Calculated properties

H2S adsorbed on W(110), with half a layer of O in threefold hollows (2×1), coverage 0.88 per nm², intact by rev-vdW-DF2 (remark: at best metastable, as a reacted form is lower in r2SCAN+rVV10) => shortest adsorbate–surface S–W distance 2.58 Å